First-principles data

r2SCAN run on Ba7Sc(BO3)6 [R-3] finished: bulk modulus = 62 GPa